Calculated properties

Formula  Space group  Case  Method  Remark  Result
LiTaN2  I41/amd  -  DFT (r2SCAN)  -  modulus of rigidity 134 GPa; Young's modulus of elasticity 331 GPa
B in Si(001) (strain +3%, Δμ_As = −0.31 eV)  -  -  DFT (r2SCAN)  -  potential at the clearing threshold -0.896 eV; mean value of the surface stress 2.00 N/m; distance to the nearest boundary in the phase diagram 0.52 eV; energy of segregation -0.156 eV
La2TbAl6  P6/mmm  interstitial H  BEEF-vdW  4f moments left out  E_bind (single H interstitial) 0.29 eV; ΔV on adding one H atom -0.5 Å^3; change in total cell magnetisation on addition of one hydrogen atom 0.00 μ_B
(001) tetragonal La2RuIr surface  I4/mmm  -  r2SCAN+rVV10  -  surface energy σ 1.2 J m⁻²